According to r2SCAN meta-GGA, orthorhombic VMoB2 (#26) has a mean distance from Mo to its 7 nearest neighbours of 2.314 Å.